Calculated properties

crystal	space group	functional	position of the strongest infrared absorption band [cm^-1]	integrated molar absorption coefficient of the strongest IR band [km/mol]	combined IR intensity of all vibrational modes [km/mol]	highest longitudinal-optic (LO) polar mode frequency [cm^-1]	experiment
triclinic AuO₆Sm₃	P1̄, #2	r2SCAN	316	1291	7541	670	-
tetragonal CdHg₂S₄Zn	I4̄2m, #121	r2SCAN	206	1575	2733	302	-
monoclinic BiFeO₆Sr₂	P2₁/c, #14	r2SCAN+U and HSE06	524	1034	9366	648	-
Cu2CoSnS4	I-42m	r2SCAN and PBEsol+U	329	508	1289	345	-
tetragonal Cu₂S	P4₃2₁2, #96	r2SCAN	297	148	322	326	-
rhombohedral CdS	R3m, #160	r2SCAN+rVV10 and r2SCAN	236	361	551	301	CdS (P63mc): zone-centre LO phonon = 305 cm⁻¹ (bulk value, Raman)
trigonal AlCu₂O₄Sc	P3̄m1, #164	r2SCAN	400	3815	5730	807	-
tetragonal Cd₄F₆O	P4₂/nmc, #137	r2SCAN	230	879	2647	513	-
orthorhombic Ba₂Cu₂O₅	Pna2₁, #33	r2SCAN	619	892	3841	683	-
monoclinic Cl₃Er	C2/m, #12	r2SCAN+rVV10 and r2SCAN	208	190	594	281	-
AgCd2GaSe2S2	Cm	r2SCAN+rVV10 and r2SCAN	194	394	1772	369	-
triclinic C₇H₁₄O₂Cl₂	P1, #1	r2SCAN+rVV10 and r2SCAN	3296	2044	4956	3441	-